Calculated properties

Formula; System; Functional; Remark; Result
monoclinic Ga2O3; arsenic at the oxygen position, threefold-coordinated O site (two tetrahedral Ga neighbors), -1 charge state, As relaxed off-site; PBEsol; -; "As–Ga distance for the 2 nearest Ga atoms among the neighbors of As and of its initial site 2.25 angstrom; As–Ga stretching force constant for the 2 nearest Ga atoms among the neighbors of As and of its initial site 12.9 eV/Å²; distance r(As–Ga) to the 3rd nearest of the Ga atoms adjacent to As or to its site before relaxation 2.25 angstrom; longitudinal spring constant between arsenic and its 3rd nearest gallium atom among the neighbors of its relaxed and initial positions 13.7 eV/Å²"
O_S point defect in suspended monolayer GaS; -; r2SCAN+rVV10; -; lowest-energy charge state for a mid-gap Fermi level 0.00 e
gaseous SiFBrI2; name: bromofluorodiiodosilane; ωB97X-D3(BJ); -; "ZPE 0.180 eV; lowest normal-mode frequency (harmonic) 78 cm⁻¹; highest harmonic vibrational frequency 915 cm⁻¹"
amorphous phase of In-Ga-Zn-O with 4:1:1 cation stoichiometry; "O atom (bonded to 3 In; 2.99 Å from the defect) at an O vacancy holding one H (charge -1; as H on metal; the missing O was bonded to 2 In and 1 Ga; nearest metals In at 1.7 Å, In at 1.8 Å, In at 2.1 Å, In at 3.0 Å and In at 3.6 Å)"; HSE06 on r2SCAN geometries; "such values missed their lab check; a learned potential made the glass; it may ionize in a larger cell; metals trap two of the electrons, and in HSE06 such forms are almost never as stable as charge +1"; ¹⁷O quadrupolar coupling constant C_Q 5.91 MHz